Task: estimate the DFT (r2SCAN) result for Pt2GaBi in P21/m.
Answer: lightness (L*) 82, redness (a*) 1, CIE b* 4 and chroma in the CIE L*a*b* colour space 4

Q: What does DFT (r2SCAN) give for Sc<sub>2</sub>Cu in Pnma?
A: The lightness (L*) is 75, the redness (a*) is 4, the CIE b* is 4 and the chroma in the CIE L*a*b* colour space is 6.

Q: What does DFT (r2SCAN) give for Ni<sub>3</sub>Pt<sub>2</sub>Zn<sub>4</sub> in C2/m?
A: The lightness (L*) is 82, the redness (a*) is 2, the CIE b* is 6 and the chroma in the CIE L*a*b* colour space is 7.

Task: estimate the DFT (r2SCAN) result for Y2Pd8As in P4/mmm.
Answer: lightness (L*) 78, redness (a*) 2, CIE b* 1 and chroma in the CIE L*a*b* colour space 3

Q: What does DFT (r2SCAN) give for AgAu<sub>6</sub>Ga<sub>2</sub> in Amm2?
A: The lightness (L*) is 88, the redness (a*) is -1, the CIE b* is 6 and the chroma in the CIE L*a*b* colour space is 6.

Task: estimate the DFT (r2SCAN) result for BaCaAu2 in P4/mmm.
Answer: lightness (L*) 63, redness (a*) 20, CIE b* 1 and chroma in the CIE L*a*b* colour space 20

Q: What does DFT (r2SCAN) give for Th<sub>8</sub>In in I4/mmm?
A: The lightness (L*) is 90, the redness (a*) is 0.00, the CIE b* is -1 and the chroma in the CIE L*a*b* colour space is 1.

Task: estimate the DFT (r2SCAN) result for Ba<sub>3</sub>Pt<sub>2</sub> in P-3m1.
Answer: lightness (L*) 61, redness (a*) -6, CIE b* -13 and chroma in the CIE L*a*b* colour space 14

Task: estimate the DFT (r2SCAN) result for Y<sub>2</sub>TiIr<sub>4</sub>Ga<sub>3</sub> in P-4m2.
Answer: lightness (L*) 75, redness (a*) 0.00, CIE b* -2 and chroma in the CIE L*a*b* colour space 2

Q: What does DFT (r2SCAN) give for Mn3Fe in I4/mmm?
A: The lightness (L*) is 80, the redness (a*) is 1, the CIE b* is 1 and the chroma in the CIE L*a*b* colour space is 1.

Q: What does DFT (r2SCAN) give for ZrNbC2 in P4/mmm?
A: The lightness (L*) is 65, the redness (a*) is -1, the CIE b* is -8 and the chroma in the CIE L*a*b* colour space is 8.

Q: What does DFT (r2SCAN) give for Pd<sub>6</sub>AgZn<sub>2</sub> in Fmmm?
A: The lightness (L*) is 81, the redness (a*) is 0.00, the CIE b* is 6 and the chroma in the CIE L*a*b* colour space is 6.

Q: What does DFT (r2SCAN) give for MnCo3 in I4/mmm?
A: The lightness (L*) is 81, the redness (a*) is 2, the CIE b* is 2 and the chroma in the CIE L*a*b* colour space is 3.

Task: estimate the r2SCAN+rVV10 result for YSnBi in Cmcm.
Answer: lightness (L*) 78, redness (a*) 2, CIE b* 1 and chroma in the CIE L*a*b* colour space 2

Q: What does DFT (r2SCAN) give for Y3MgAg3In2 in Amm2?
A: The lightness (L*) is 79, the redness (a*) is 1, the CIE b* is 4 and the chroma in the CIE L*a*b* colour space is 4.

Q: What does DFT (r2SCAN) give for La<sub>5</sub>Au<sub>2</sub>Si<sub>2</sub> in Cmce?
A: The lightness (L*) is 75, the redness (a*) is 3, the CIE b* is 5 and the chroma in the CIE L*a*b* colour space is 6.